Compound & System & Theory & Shortest Mo–Te bond length, q = +1 [Å] & off-center displacement of Mo (charge state +1) [Å] \\
\hline
α-GeTe & Mo$_{\mathrm{Ge}}$ center & r2SCAN+rVV10 & 2.82 & 0.30 \\